First-principles data

formula & symmetry & functional & result \\
\hline
tetragonal CsNpO$_{4}$ & P4/mmm & r2SCAN shifted to the HSE06 gap & theoretical energy difference ΔE (absorption onset minus band gap) 0.66 eV; photon energy at which the direct absorption coefficient reaches 10 μm⁻¹ 3.17 eV; direct-transition absorption coefficient α(589 nm) 0.00 per μm; ideal solar cell efficiency η (thickness L = 0.5 μm, direct absorption) 2.5 % \\
Y2Zn3Al & Imm2 & r2SCAN & width of the hyperbolic frequency range 0.00 eV; average interband ε₂ between 800 and 2500 nm 30 \\
tetragonal Sc$_{3}$PdAg$_{2}$ & P4/mmm & r2SCAN & 400–700 nm absorption cross section per volume of a sphere in water in the small-particle limit 29 μm²/μm³; 700–1350 nm absorption cross section per volume of a sphere in water in the small-particle limit 9.3 μm²/μm³ \\
orthorhombic BaMg$_{2}$Ga & Cmcm & r2SCAN & real part of the dielectric function at 633 nm -3.2; absorptive part ε$_{2}$ of the complex permittivity for 633 nm light 23 \\